Task: estimate the DFT-PBEsol result for alpha-MoB2 (P6/mmm).
Answer: N(E) within ~0.2 eV of E_F 0.483 states/eV per atom, average Fermi velocity 6.551 10⁵ m/s, Hill shear modulus 170.2 GPa, E_Hill 433.9 GPa, elastic constant C11 610.8 GPa and elastic constant C12 141.4 GPa
Measurements on MoB2 (phase not stated) find a Young's modulus of 569 GPa.

Q: What does DFT-PBEsol give for PtRh (P-3m1)?
A: The N(E) within ~0.2 eV of E_F is 1.759 states/eV per atom, the average Fermi velocity is 3.294 10⁵ m/s, the directionally averaged bare plasma frequency is 7.109 eV, the unscreened plasma energy in the basal plane is 7.365 eV, the c-axis Drude plasma frequency is 6.569 eV and the direction-averaged ρλ is 4.697 10⁻¹⁶ Ω m².

Task: estimate the r²SCAN+SOC result for LaAuGe (P63mc) (under biaxial strain of -1.5% in the (0001) plane) (remark: doubtful).
Answer: N(E) within ~0.2 eV of E_F 0.323 states/eV per atom

Task: estimate the PBEsol+D3(BJ) result for L10 AuCu (P4/mmm) (+1.5% biaxial (001) strain at constant perpendicular cell length).
Answer: N(E) within ~0.2 eV of E_F 0.309 states/eV per atom, average Fermi velocity 11.01 10⁵ m/s, E_strained − E_unstrained 7.038 meV atom⁻¹ and mean in-plane stress σ_∥ (positive = tensile) 5.630 GPa

Q: What does DFT-PBE give for B1 LaTe (-4.5% biaxial (111) strain at constant perpendicular cell length)?
A: The N(E) within ~0.2 eV of E_F is 0.530 states/eV per atom, the average Fermi velocity is 8.356 10⁵ m/s, the E_strained − E_unstrained is 55.53 meV atom⁻¹ and the mean in-plane stress σ_∥ (positive = tensile) is -6.451 GPa.

Task: estimate the DFT (r2SCAN) result for CsCl-type PdIn.
Answer: N(E) within ~0.2 eV of E_F 0.311 states/eV per atom, average Fermi velocity 11.16 10⁵ m/s, directionally averaged bare plasma frequency 8.023 eV and direction-averaged ρλ 9.005 10⁻¹⁶ Ω m²

Q: What does DFT (LDA) give for ScIn3 (Pm-3m) (keeping the LaIn3 lattice) (remark: doubtful)?
A: The N(E) within ~0.2 eV of E_F is 0.527 states/eV per atom.

Q: What does DFT (r2SCAN) give for Li3Ga2 (R-3m)?
A: The N(E) within ~0.2 eV of E_F is 0.177 states/eV per atom.

Q: What does DFT-PBEsol give for Nb3CN2 (I4/mmm)?
A: The N(E) within ~0.2 eV of E_F is 0.443 states/eV per atom, the Hill shear modulus is 172.6 GPa, the E_Hill is 438.9 GPa, the elastic constant C11 is 557.0 GPa, the elastic constant C12 is 296.6 GPa and the elastic constant C13 is 118.9 GPa.

Task: estimate the rev-vdW-DF2 result for Ti3W3Al2 (R32).
Answer: N(E) within ~0.2 eV of E_F 1.122 states/eV per atom

Q: What does DFT-PBEsol give for NiCuAl2 (P4/mmm)?
A: The N(E) within ~0.2 eV of E_F is 0.226 states/eV per atom, the average Fermi velocity is 8.752 10⁵ m/s, the Hill shear modulus is 70.06 GPa, the E_Hill is 182.3 GPa, the elastic constant C11 is 200.2 GPa and the elastic constant C12 is 130.0 GPa.

Task: estimate the DFT-PBEsol result for zinc-blende Sn0.5Ge0.5 (under biaxial strain of +1.5% in the (001) plane).
Answer: N(E) within ~0.2 eV of E_F 0.056 states/eV per atom, Hill shear modulus 30.07 GPa, E_Hill 74.95 GPa, E_strained − E_unstrained 2.958 meV atom⁻¹, mean in-plane stress σ_∥ (positive = tensile) 1.085 GPa and Poisson's ratio (Hill) 0.246

Q: What does DFT-PBEsol give for B19 WIr (Pmma) (+0.75% biaxial strain in the (001) plane)?
A: The N(E) within ~0.2 eV of E_F is 0.604 states/eV per atom, the average Fermi velocity is 5.891 10⁵ m/s, the directionally averaged bare plasma frequency is 6.626 eV, the direction-averaged ρλ is 7.449 10⁻¹⁶ Ω m², the E_strained − E_unstrained is 3.845 meV atom⁻¹ and the mean in-plane stress σ_∥ (positive = tensile) is 5.557 GPa.

Task: estimate the DFT-PBE result for D022 TaAl3 (I4/mmm).
Answer: N(E) within ~0.2 eV of E_F 0.155 states/eV per atom and average Fermi velocity 3.501 10⁵ m/s

Task: estimate the TPSS result for gamma′-TaCo3.
Answer: N(E) within ~0.2 eV of E_F 0.881 states/eV per atom and average Fermi velocity 2.671 10⁵ m/s

Task: estimate the DFT-PBEsol result for Al (under 3 GPa pressure).
Answer: N(E) within ~0.2 eV of E_F 0.382 states/eV per atom, average Fermi velocity 14.77 10⁵ m/s, Hill shear modulus 40.96 GPa, E_Hill 107.7 GPa, elastic constant C11 142.1 GPa and elastic constant C12 73.74 GPa
Experiment gives Al (Fm-3m) at ambient pressure a Young's modulus of 71 GPa (in tension) and a C12 of 60.7 GPa (300 K). Experiment gives Al (fcc, Fm-3m) at ambient pressure a shear modulus of 26.1 GPa (polycrystal) and a C11 of 108 GPa (single crystal, 298 K).